Task: estimate the r2SCAN+rVV10 result for GdTlTe2 (R-3m).
Answer: Gd spin moment magnitude (with SOC) 7.00 μB